Calculated properties

HSE06+SOC predicts that Ge/Si$_{1-x}$Sn$_{x}$ (x = 0.09375), strained to Ge (001) (remark: the electron barrier from the first layer into the second missed its lab check) has a valence band offset of Ge with respect to Si$_{0.90625}$Sn$_{0.09375}$ of 0.484 eV and a theoretical band gap E$_{g}$ of Si$_{0.90625}$Sn$_{0.09375}$ of 0.662 eV.
r²SCAN+SOC predicts that Ba$_{2}$NiPd (space group R3m) has a magnetocrystalline anisotropy constant of 0.072 MJ/m³ and a magneto-crystalline anisotropy energy E$_{MCA}$ of 0.063 meV per magnetic atom.